Crystal	Space group	Theory	Remark	ΔH_mix relative to TiNb₂Ru₃ (P4/mmm) and TiNb₂Ni₃ (P4/mmm) [meV atom⁻¹]
Ti₂Nb₄NiRu₅	I4/mmm, no. 139	BEEF-vdW	doubtful: the cell and its end members may not have kept one structure	-7.963